Calculated properties

GGA-PBEsol run on CdZn3Te4 [#156] finished: mean electron mass = 0.07 m_e
r²SCAN run on In5P4As [#160], +2.25% shear strain between [0001] and [1-100] finished: mean electron mass = 0.06 m_e
PBE+D3(BJ) run on InGaSeTe [#156] finished: mean electron mass = 0.07 m_e
GGA-PBEsol run on Al4AsSb2P [#6] finished: mean electron mass = 0.13 m_e
r²SCAN run on GaAlS3 [#148] finished: mean electron mass = 0.67 m_e
r²SCAN run on AsI3 [#148], at 4 GPa finished: mean electron mass = 0.37 m_e
LDA run on Ge4SSe3 [Cc] finished: mean electron mass = 0.26 m_e
GGA-PBEsol run on GaAl6P7 [#8], -3% biaxial strain in the (010) plane, other dimensions held finished: mean electron mass = 0.32 m_e
LDA run on hexagonal Li3Sb finished: mean electron mass = 0.27 m_e
vdW-DF-cx run on Ga4TeSe3 [P3m1], -1.2% uniaxial strain along [11-20] finished: mean electron mass = 0.09 m_e
GGA-PBEsol run on greenockite (CdS) finished: mean electron mass = 0.12 m_e; vs measured: electron mass = 0.208 m_e (wurtzite)
GGA-PBEsol run on Bi2Te3, sheet finished: mean electron mass = 0.09 m_e
GGA-PBE run on GeSi2N4 [#6], -2.25% biaxial strain in the (010) plane, other dimensions held finished: mean electron mass = 0.44 m_e
GGA-PBE run on NaCl-type SrSe finished: mean electron mass = 0.39 m_e
PBEsol+D3 run on MgCl2 [P42/mnm], +1% biaxial strain in the (001) plane finished: mean electron mass = 0.37 m_e
vdW-DF2 run on InGa3O6 [#8], -3% uniaxial strain along [100] finished: mean electron mass = 0.16 m_e
GGA-PBEsol run on Hf2GeO6 [#164], on the lattice of Hf2ZrO6 finished: mean electron mass = 0.67 m_e
GGA-PBE run on Ti3GeO8 [#65], -2.4% biaxial strain in the (010) plane finished: mean electron mass = 0.86 m_e
GGA-PBE run on Tl2Y2S3O [#6], -2% biaxial strain in the (001) plane finished: mean electron mass = 0.66 m_e
GGA-PBE run on BaSr2Ti2SnO9 [#156], +3% biaxial strain in the (11-20) plane (remark: doubtful) finished: mean electron mass = 1.42 m_e
r2SCAN+D3(BJ) run on B1 RbBr, -3% uniaxial strain along [001] finished: mean electron mass = 0.38 m_e
LDA run on InAlPAs [R3m], -0.5% biaxial strain in the (0001) plane finished: mean electron mass = 0.08 m_e
GLLB-SC run on Ga4Se3S, 2D sheet finished: mean electron mass = 0.25 m_e
r2SCAN+D3(BJ) run on InGaSe2 [#156], -0.75% biaxial strain in the (0001) plane finished: mean electron mass = 0.14 m_e